Formula & Symmetry & System & experiment & Method & Remark & Result \\
\hline
BiSnSbO6 & P312, no. 149 & (2-1-12) slab & - & r2SCAN & - & E_surf 0.99 J/m² \\
ZrTiRu3RhAlSi & R3m, no. 160 & - & - & HSE06 & - & magnetic moment 0.00 μB per atom \\
Al2Ti2SnGeSiO13 & P3 & (11-21) surface & - & r2SCAN & may be polar & E_surf 1.48 J/m² \\
Al2Ti3Si2O13 & P312, no. 149 & (11-20) slab & - & r2SCAN & - & E_surf 1.10 J/m² \\
MgTe & R-3m, no. 166 & temperature: 900, bands: hse06, carriers: electrons, doping: 19 & - & AMSET without the carriers' screening of phonons (r²SCAN's bands fitted to HSE06's, with spin-orbit coupling) & - & electron mobility at 900 K (AMSET) 12 cm2/V·s; electron drift mobility along the second-best axis at T = 900 K from AMSET 18 cm2/V·s; ratio of POP to total scattering rate for electrons in the pristine crystal at T = 900 K 98 %; inverse electron lifetime due to polar phonons in the impurity-free crystal at 900 K 265.0 per ps; AMSET-calculated mobility at 900 K for an electron concentration of 10¹⁹ cm⁻³ 12 cm2/V·s; electrical conductivity at an electron concentration of 10¹⁹ cm⁻³ and 900 K (AMSET) 19 S/cm \\
Al5C3O & P63mc & - & - & r2SCAN & - & atomic volume 11.5 Å^3/atom \\
Ca3CdO & Pm-3m, no. 221 & - & - & PBEsol & - & K0 51 GPa \\
ScHf4N4 & I4/m & - & - & Ziman's formula (on r²SCAN's electron-phonon coupling, with PBEsol's spin-orbit correction) & - & temperature coefficient of the phonon-limited resistivity at 300 K (r2SCAN, with any spin-orbit correction) 0.437 % per K \\
Nb4MoGaAl2 & I4/mcm, no. 140 & - & - & r2SCAN & - & ρ 7.36 g/cm^3; energy of cohesion 5.49 eV per atom; density of states at the Fermi energy 0.817 per eV per atom \\
Co3Zn & Pm-3m, no. 221 & - & - & phonons alone in PBEsol, with the spins held in order, at 300 K & - & phonon contribution to the electrical resistivity at 300 K 8.31 μΩ-cm; electron MFP for e-ph scattering ℓe-ph(300 K) 28.7 nm \\
TiSnO4 & Cmm2, no. 35 & - & - & r2SCAN & - & formation energy per atom -2.57 eV per atom \\
Sc2GaN & P63/mmc & - & - & PBEsol & - & ρ 4.68 g/cm^3; ΔE vs. competing phases 65 meV/atom; density of states at the Fermi energy 0.53 per eV per atom \\
HfO2 & C2/m, no. 12 & - & HfO2 (phase not stated): band gap 5.6 eV (approximate, gate dielectric) & PBE0 & - & calculated band gap Eg 6.65 eV \\
Sr3Ni2O6 & R-3c, no. 167 & temperature: 300 & - & r²SCAN+U & - & r2SCAN+U BTE 4ph share of heat-carrying phonon scattering at T = 300 K 4.8 %; MFP above which phonons contribute half of κL at 300 K from the Boltzmann transport equation with r²SCAN+U 35.9 nm \\
TiPt6Sn & Fm-3m, no. 225 & - & - & r2SCAN & - & atomic volume 15.7 Å^3/atom \\
YZn5 & P6/mmm, no. 191 & - & - & r²SCAN, harmonic & - & highest phonon frequency calculated with r2SCAN 270 cm^-1; minimum r2SCAN phonon frequency at cell-doubling zone-boundary points (negative if imaginary) 46 cm^-1; upper bound over lower bound of the lowest forbidden phonon frequency range (DFT-r2SCAN, 1 if there is none) 1; r2SCAN rms vibrational amplitude of Zn per Cartesian direction at 0 K 0.0462 Å; centroid of the Zn-projected phonon DOS calculated with r2SCAN 144 cm^-1; r²SCAN average force constant of zinc 91 N/m \\